Calculated properties

Crystal; Symmetry; Case; Functional; Remark; Result
sulfur dioxide; Aea2; 1 GPa; GW (G₀W₀@r2SCAN); -; computed band gap 6.43 eV
LaPS; Pnma; +3% uniaxial strain along [100]; r2SCANh; -; computed band gap 0.89 eV
FePt2; I41/amd; -; r2SCAN; not the ground state; net magnetic moment 0.00 μB/atom
Al2SnS; I-42d; -; HSE06; -; formation energy -0.33 eV/atom
hcp argon; P63/mmc; 1 GPa; rVV10; doubtful: two programs disagree under rVV10; hole mass (harmonic mean over directions) 2.044 m_e
TiNbMo14; Cmmm; uniaxially strained by +1.5% along [001]; PBEsol; -; volume 15.5 Å³/atom
YV2Ru3; P4/mmm; using the YNb2Ru3 cell parameters; PBEsol+DMFT; -; "largest lasting moment of a d shell in the paramagnet 0.231 μB; largest instantaneous moment of a d shell 1.838 μB; mass enhancement of the quasiparticles 1.208"
Rh8FeCo; Cmmm; -; MACE-MPA-0 (machine-learned potential); -; formation energy 0.01 eV/atom